low-density non-crystalline InGaZnO₄ (mass density 5.53 g/cm³), O atom (bonded to 1 In, 1 Ga and 2 Zn; to 1 In, 1 Ga and 1 Zn without the defect; 2.52 Å from the defect) at an O vacancy holding two H (charge +2; as one H on metal and a hydroxyl; the missing O was bonded to 1 Ga and 2 Zn; nearest metals Ga at 2.1 Å, Zn at 2.2 Å, Zn at 2.5 Å, Zn at 3.3 Å and Ga at 3.9 Å) by HSE06 on r2SCAN geometries (remark: such values missed their lab check; a learned potential made the glass; the sign means little, as η is near 1) → oxygen-17 quadrupolar coupling C_Q 2.70 MHz
the gas-phase ligand exchange HfCl4 + SiH2I2 → HfCl3I + SiH2ClI by CCSD(T)//ωB97X-D3(BJ) (remark: not checked against measurements; its basis overbinds saddles with such heavy atoms, so the barrier is probably too low) → ΔH‡(298 K) relative to separated reactants on the singlet surface 78.6 kJ mol⁻¹
Pt₂Al₃ (space group P-3m1), Pt_Al defect, mult. 2, site sym. 3m. by r2SCAN + dilute-defect thermodynamics with r2SCAN vibrations (remark: not checked against measurements) → log10 of the equilibrium defect concentration per lattice site at 400 °C in the stoichiometric crystal -19.1, log10 c_eq (per lattice site) at 400 °C, Al-rich by 0.2 at.% -29.8, log10 c_eq (per lattice site) at 400 °C, Pt-rich by 0.2 at.% -5.3
the reaction SiIN(C(CH3)(NCH(CH3)2))(CH(CH3)2)* → iPr-amd* + SiI* on Si-terminated NiSi2(111), iPr-amd: N,N'-diisopropylacetamidinate by rev-vdW-DF2 (remark: the surface itself rearranges; a lower path, on which other bonds change too, may exist) → length of the breaking N-Si bond in the transition state 2.62 Å, ν‡ (magnitude of the imaginary frequency, fixed slab) 111 1/cm, net Bader charge on the adsorbate in the activated complex -0.68 e, ΔE_ZPE‡ for the forward reaction -0.05 eV
α-quartz silicon dioxide, Oᵢ-Zr_Si, charge state 0 by r²SCAN (remark: such values missed their lab check) → initial-state Si 2p core-level binding energy shift relative to the pristine crystal for an atom 2.9 Å from the defect center -0.33 eV, initial-state chemical shift of the oxygen 1s binding energy, referenced to the perfect host, for the atom with the 3rd highest value among 3 distinct kinds located 3.0 Å from the centre of the defect -0.18 eV, O 1s BE(defective) − BE(pristine), initial state only, single atom, 2nd highest value of 3 kinds of site at 3.0 Å from the defect centre -0.10 eV, initial-state ΔE_B(O 1s), defective minus perfect crystal, for a single atom 3.0 Å from the defect centre (highest signed value of 3 site types there) 0.40 eV, initial-state O 1s core-level binding energy shift relative to the pristine crystal for an atom 3.5 Å from the defect center 0.19 eV, initial-state Si 2p core-level binding energy shift relative to the pristine crystal for an atom 3.6 Å from the defect center 0.02 eV
the gas-phase ion-pair formation e⁻ + Ir(CO)3 → Ir(CO)2⁻ + CO⁺ + e⁻ by ωB97M-V//ωB97X-D3(BJ) (remark: not checked against measurements; unsure, as CCSD(T) disagrees) → thermodynamic energy threshold E_thr at 0 K 13.79 eV
Co(C5H7O2)3 at the bare Cu(111) surface, not dissociated, surface concentration 0.67E14 cm-2 by vdW-DF2 (remark: the same calculation in r2SCAN+rVV10 missed its lab check; partly dissociated, with a bond stretched by over 18%) → adsorption energy (negative if bound) -0.66 eV
bare W(110), reaction HfCl4 → HfCl3* + Cl* at a full inhibitor layer of bis(dimethylamino)dimethylsilane (bound by SiMe2(NMe2)2 → SiC4H12N* + C2H6N*; 1.3 per nm²), 1.48 nm² cell by rev-vdW-DF2//r2SCAN+rVV10 (remark: not checked against measurements; the inhibitors move aside, over an unknown barrier) → ΔE_rxn (separated reactants → adsorbed products) -0.93 eV
P-doped amorphous SiO2 (PSG) with eight Si atoms for every P atom (simulation cell Si₃₂P₄O₇₄), one Ar atom, passing through a ring of 9 Si, 1 P and 10 O at one periodic cell's bottleneck, centred 2.23 Å from the nearest atom of the undisturbed structure, closest contact 2.70 Å between Ar of the gas and O of the glass by PBE0-D3(BJ) on r2SCAN+rVV10 geometries (remark: not checked against measurements; the glass is a bond-switching model) → E_a for permeation (highest transition state on the easiest route through the glass vs. the free gas) 1.08 eV, diffusion activation energy E_D (maximum along the most favourable pathway through the glass, measured from the most stable site) 1.11 eV
a free-standing (010) film of 6 cation layers cut from antipolar orthorhombic (Pbca) Hf0.5Zr0.5O2, indexed on a 10.0 × 5.2 × 5.1 Å cell, Hf and Zr in alternate planes, bare by r2SCAN+rVV10 (remark: not checked against measurements; the k-mesh can miss a band edge) → E_vac − E_VBM at the surface with the higher E_vac 8.31 eV, ionization potential (IP) at the face with the lower vacuum level 7.41 eV, electron affinity E_ea of the termination with the higher vacuum energy 4.79 eV, electron affinity (EA) on the lower-vacuum-level side 3.89 eV, theoretical band gap E_g (counting any surface states) 3.53 eV
MoOCl₄ on the (110) surface of molybdenum precovered with 14.3 zinc atoms per nm², periodic surface cell of 1.12 square nanometres by r2SCAN+rVV10//rev-vdW-DF2 (remark: the same calculation in rev-vdW-DF2 missed its lab check on clean surfaces; an adsorbed state may be short-lived; it may split as it lands; it binds differently on the clean surface) → adsorption energy difference from the bare surface (positive if weaker) 3.61 eV
RhB (space group P63/mmc) by r²SCAN (remark: not checked against measurements) → ballistic conductance per unit area across the (0001) plane 0.488 ×10¹⁵ S/m², ballistic conductance per unit area across the (10-10) plane 0.348 ×10¹⁵ S/m², ballistic conductance per unit area across the (11-20) plane 0.355 ×10¹⁵ S/m², ballistic conductance per unit area across the (10-11) plane 0.419 ×10¹⁵ S/m², orientation-averaged ballistic conductance per unit area 0.410 ×10¹⁵ S/m²
substitutional nitrogen impurity (N_O) in an amorphous oxide of In and Ga in the atomic ratio 1:5, defect charge 0, two Ga–N bonds of 1.93 and 1.97 Å and one In–N bond of 2.17 Å by r²SCAN (remark: a learned potential made the glass) → Bader charge q_Bader of that N -1.14 e
In on B's site beside a vacancy of N in free-standing monolayer h-BN by r2SCAN+rVV10 (remark: depends on the cell's size; not checked against measurements) → binding energy of the complex for neutral defects (energy released on pairing) 5.06 eV
bare TiN(100) surface, I atom (bonded to Hf, and to Ti of the surface; one of 4 alike) of intact adsorbed HfI4, at a coverage of 0.86/nm² by PBEsol ΔSCF on r2SCAN+rVV10 geometries (remark: its lab check passed, but had no case like this) → I 3d5/2 core-electron binding energy (CEBE) from E_F on a scale anchored to one measured line 620.19 eV
aluminum (100) surface, bare before adsorption, with 3.1 × 10¹⁴ O atoms/cm² adsorbed, in-plane supercell area: 1.27 nm2 by r2SCAN+rVV10 (remark: a rebuilt layer, which a real surface needn't reach; from a provisional projection) → mean ICOHP of the intact Al–Al back bonds before modification, for surface Al bonded to 1 O of the added atoms -2.09 eV, post-modification mean ICOHP of surviving Al-Al back bonds at surface Al bonded to 1 added O -1.70 eV